formula; symmetry; system; functional; remark; result; experimental value
perovskite gadolinium scandate; -; -; r2SCAN, with HSE06's ε∞; -; static permittivity 25.8; static permittivity 21 (orthorhombic perovskite, single crystal, 298 K)
Ti2VO5; Cmcm; -; r2SCAN; -; net moment 0.00 μB per atom; -
thortveitite-type scandium disilicate; -; -; PBE0; -; net moment 0.00 μB per atom; -
In3AsSe3; Cm; -; r2SCAN+rVV10; -; "shear modulus 17 GPa; Young's modulus 43 GPa"; -
Sc2CoIn; No. 123; -; r2SCAN; the magnetic order is undecided; "largest atomic moment 1.58 μB; magnetisation 0.15 T; size of the spin polarisation at Fermi level 9 %; lead of parallel spins over the best other order 3 meV per magnetic atom"; -
InGeSe3; No. 162; -; Kwant, on bands from HSE06 with spin-orbit coupling; for an indirect gap, without phonons; "peak forward tunnelling current -3.5 log₁₀ of A/cm²; tunnelling resistance at zero bias 1.5 log₁₀ of Ω cm²; tunnelling current at a reverse bias of 0.3 V 2.1 log₁₀ of A/cm²"; -
Pd3Ag6Au2; No. 2; -; r2SCAN; -; bulk modulus 132 GPa; -
CdIn2SnAs4; No. 121; (102) slab; r2SCAN; -; surface energy 0.58 J/m²; -
K2Ta3Cl9; No. 12; (11-2) slab; r2SCAN; -; surface energy 0.15 J/m²; -
CdZn3O4; P-43m; -; strained cells' stresses (r2SCAN+rVV10); -; longitudinal modulus, as AMSET was given it 181 GPa; -
SbAs2S4; No. 1; -; at 0 K, r2SCAN+rVV10; -; "largest clamped Pockels coefficient r 23.07 pm/V; largest clamped n³r 737.6 pm/V; clamped n³r over the permittivity along the field in the best direction 30.72 pm/V"; -
La2Sn2O7 (lanthanum stannate); No. 227; -; r2SCAN; -; lattice thermal conductivity in its best direction at 300 K by the Boltzmann equation in r2SCAN 7.15 W/(m K); -